ordered ScIn0.5Ga0.5 (No. 123) by r2SCAN meta-GGA -> wavelength of the dip in R(λ) 690 nm, R_min at the reflectivity dip 47 %
Ag1 Mg2 Zn3 (No. 166) by r2SCAN meta-GGA -> average volume per atom 16.7 Å^3/atom
In1 Mn1 Se3 Y1 (No. 11) by r²SCAN+rVV10 -> Y 4d orbital occupancy per atom 1.8, Mn 3d orbital occupancy per atom 5.4, mean energy of the filled manganese 3d states measured from the valence band edge -3.13 eV, In 5s orbital occupancy per atom 1.9, mean energy of the filled indium 5s states measured from the valence band edge -3.15 eV, In 5p orbital occupancy per atom 1.0
Au8 Ca3 Si3 (No. 12) by r2SCAN meta-GGA -> average volume per atom 19.4 Å^3/atom
N6 Sc1 Y2 Zr3 (No. 12) by r2SCAN meta-GGA -> absorption cross section per unit volume of a small sphere in water from 400 to 700 nm 40 μm²/μm³, absorption cross section per unit volume of a small sphere in water from 700 to 1350 nm 4.4 μm²/μm³
Ac2 Na3 S6 Tb1 (No. 12) by r²SCAN+rVV10 shifted to the HSE06 gap -> zero-frequency electronic refractive index 2.18, ε∞ 4.76, n at 589 nm 2.28, long-wavelength Δn 0.107, 589 nm birefringence 0.127, Abbe number 16
Ag1 Cd1 Cl5 Na2 (No. 36) by r²SCAN+rVV10 -> Ag 4d orbital occupancy per atom 9.9, mean energy of the filled silver 4d states measured from the valence band edge -1.61 eV, Cd 4d orbital occupancy per atom 10, mean energy of the filled cadmium 4d states measured from the valence band edge -7.46 eV, Cl 3p orbital occupancy per atom 5.7, mean energy of the filled chlorine 3p states measured from the valence band edge -2.44 eV
palladium diantimonide (PdSb2) (No. 58) by r2SCAN meta-GGA -> heat of formation -0.34 eV atom⁻¹
C9H11Cd2NO13 (No. 2) by r²SCAN+rVV10 -> DOS effective mass md* of the conduction band 9.8 m_0, conduction-band effective DOS at 300 K 7.7e+20 per cm³, spacing of the two lowest CBs 0.24 eV, hole effective mass mp* 5.5 m_0, hole DOS mass mdh 5.4 m_0, valence-band effective DOS at 300 K 3.2e+20 per cm³
Mn2 P1 S6 (No. 162) by r²SCAN+rVV10 shifted to the HSE06 gap -> ordinary refractive index at 589 nm 3.83, refractive index along the c axis at 589 nm 3.63
Ba3 In2 (No. 15) by r2SCAN meta-GGA -> ρλ along the worst axis 72.1 ×10⁻¹⁶ Ω m²
Ca3 In2 La1 (No. 26) by r2SCAN meta-GGA -> C44 10.4 GPa, C55 26.5 GPa, C66 22.4 GPa
C8H20I4N2Pb (No. 14) by r²SCAN+rVV10 -> distance between the nearest nitrogen and hydrogen atoms 1.03 angstrom, distance between the nearest hydrogen and carbon atoms 1.09 angstrom, distance between the nearest hydrogen and iodine atoms 2.56 angstrom, distance between the nearest lead and iodine atoms 3.18 angstrom
Fr2 Mn1 S4 V1 (No. 15) by HSE06 hybrid DFT -> calculated Eg^dir 2.26 eV, calculated band gap including spin-orbit coupling 1.95 eV
γ-nitrogen (N) by r²SCAN+rVV10 -> electron effective mass m* 1.30 m_0
Ir1 Pd1 Re6 (No. 187) by r2SCAN meta-GGA -> Re 5d partial density of states at the Fermi level per eV per Re atom 0.49, Ir 5d partial density of states at the Fermi level per eV per Ir atom 0.38, Pd 4d partial density of states at the Fermi level per eV per Pd atom 0.16
Au8 Si1 Sn2 (No. 12) by r2SCAN meta-GGA -> absorption cross section per unit volume of a small sphere in water from 400 to 700 nm 17 μm²/μm³, absorption cross section per unit volume of a small sphere in water from 700 to 1350 nm 2.5 μm²/μm³
C3H4ON2S (No. 2) by r²SCAN+rVV10 -> elastic shear modulus 8.3 GPa, Young's modulus 21.2 GPa, Poisson's ratio σ 0.28, crystal density 1.77 g cm⁻³, K 12.4 GPa, universal anisotropy factor AU 7.6
Cu3 O6 V1 (No. 36) by HSE06 hybrid DFT -> calculated Eg^dir 2.45 eV
Ga2 Ni1 O6 Te1 (No. 15) by r²SCAN+U -> size of the Ga NMR quadrupolar coupling CQ 18.5 MHz, highest Ga NQR frequency 10.0 MHz, principal EFG component Vzz at the Te site -32.7 ×10²¹ V/m², EFG asymmetry parameter η at the Te site 0.60
As3 Rh6 Sc1 Si1 (No. 187) by r2SCAN meta-GGA -> electronic density of states at the Fermi level N(EF) 0.50 per eV per atom
potassium selenate tellurate (K2(H6TeO6)(SeO4)) (No. 15) by r2SCAN meta-GGA -> electron effective mass at 4° from the c axis 0.67 m_0, effective mass of electrons at an angle of 4° to the normal of the (100) plane 0.72 m_0, electron effective mass along the b axis 0.75 m_0
C10H18O4Pb (No. 2) by r²SCAN+rVV10 -> linear pressure coefficient of Eg 64.3 meV/GPa, calculated volumetric deformation potential of the energy gap -0.87 eV, calculated slope of the minimum direct gap vs. ln(V/V0) 0.36 eV, K 13.5 GPa
C4H20N18O2 (No. 2) by r²SCAN+rVV10 -> C 2p orbital occupancy per atom 2.1, mean energy of the filled carbon 2p states measured from the valence band edge -6.08 eV, H 1s orbital occupancy per atom 0.5, mean energy of the filled hydrogen 1s states measured from the valence band edge -7.01 eV, O 2p orbital occupancy per atom 5.0, mean energy of the filled oxygen 2p states measured from the valence band edge -3.26 eV